Computed values

Q: What does r2SCAN+rVV10 give for Sc5O2 (C2/c)?
A: The elongation of the equilibrium shape is 1.17, the flatness of the equilibrium shape is 1.003, the share of the equilibrium shape on its main form of face is 27 %, the mean surface energy of the equilibrium shape is 1.40 J/m², the formation energy of a 5 nm particle is -1.644 eV per atom and the sphericity of the equilibrium shape is 0.94.

Task: estimate the r2SCAN+rVV10 result for Ba3WN4 (Pbca).
Answer: elongation of the equilibrium shape 1.16, flatness of the equilibrium shape 1.119, share of the equilibrium shape on its main form of face 48 %, mean surface energy of the equilibrium shape 0.78 J/m², formation energy of a 5 nm particle -1.045 eV per atom and sphericity of the equilibrium shape 0.88

Task: estimate the r2SCAN+rVV10 result for WB4 (tungsten tetraboride) (P6_3/mmc, No. 194).
Answer: elongation of the equilibrium shape 1.34, flatness of the equilibrium shape 1, share of the equilibrium shape on its main form of face 44 %, mean surface energy of the equilibrium shape 3.562 J/m², formation energy of a 5 nm particle -0.012 eV per atom and sphericity of the equilibrium shape 0.94

Q: What does r²SCAN give for CaCuGe2 (Cmcm)?
A: The elongation of the equilibrium shape is 1.24, the flatness of the equilibrium shape is 1.12, the mean surface energy of the equilibrium shape is 0.82 J/m², the formation energy of a 5 nm particle is -0.321 eV per atom and the sphericity of the equilibrium shape is 0.93.

Task: estimate the r²SCAN result for Th3Co2Si3 (Cmcm).
Answer: elongation of the equilibrium shape 1.07, flatness of the equilibrium shape 1.166, share of the equilibrium shape on its main form of face 24 %, mean surface energy of the equilibrium shape 1.36 J/m², formation energy of a 5 nm particle -0.435 eV per atom and sphericity of the equilibrium shape 0.93

Task: estimate the r2SCAN+rVV10 result for Yb2InGe2 (P4/mbm, No. 127).
Answer: elongation of the equilibrium shape 1.16, flatness of the equilibrium shape 1, share of the equilibrium shape on its main form of face 39 %, mean surface energy of the equilibrium shape 1.112 J/m², formation energy of a 5 nm particle -0.559 eV per atom and sphericity of the equilibrium shape 0.95

Q: What does r²SCAN give for Ba2SrOsO6 (P-1, No. 2)?
A: The elongation of the equilibrium shape is 1.18, the flatness of the equilibrium shape is 1.02, the share of the equilibrium shape on its main form of face is 15 %, the mean surface energy of the equilibrium shape is 0.899 J/m², the formation energy of a 5 nm particle is -2.337 eV per atom and the sphericity of the equilibrium shape is 0.93.

Q: What does r²SCAN give for Sc5AsSe4 (Immm, No. 71)?
A: The elongation of the equilibrium shape is 1.01, the flatness of the equilibrium shape is 1, the mean surface energy of the equilibrium shape is 0.536 J/m², the formation energy of a 5 nm particle is -1.687 eV per atom and the sphericity of the equilibrium shape is 0.81.

Task: estimate the r2SCAN+rVV10 result for Hg2SnSe4 (I-4, No. 82).
Answer: elongation of the equilibrium shape 1, flatness of the equilibrium shape 1.26, mean surface energy of the equilibrium shape 0.46 J/m², formation energy of a 5 nm particle -0.218 eV per atom and sphericity of the equilibrium shape 0.94

Q: What does r²SCAN give for Sc6GeS3 (P2_1/m, No. 11)?
A: The elongation of the equilibrium shape is 1.02, the flatness of the equilibrium shape is 1.067, the share of the equilibrium shape on its main form of face is 21 %, the mean surface energy of the equilibrium shape is 1.03 J/m², the formation energy of a 5 nm particle is -1.297 eV per atom and the sphericity of the equilibrium shape is 0.93.

Q: What does r2SCAN+D4 give for Zr5As2Te4 (R-3m, No. 166)?
A: The elongation of the equilibrium shape is 1, the flatness of the equilibrium shape is 5.84, the share of the equilibrium shape on its main form of face is 75 %, the mean surface energy of the equilibrium shape is 0.32 J/m², the formation energy of a 5 nm particle is -1.060 eV per atom and the sphericity of the equilibrium shape is 0.57.

Task: estimate the r²SCAN result for La2Rh7 (R-3m, No. 166).
Answer: elongation of the equilibrium shape 1, flatness of the equilibrium shape 1.07, share of the equilibrium shape on its main form of face 18 %, mean surface energy of the equilibrium shape 1.706 J/m², formation energy of a 5 nm particle -0.246 eV per atom and sphericity of the equilibrium shape 0.96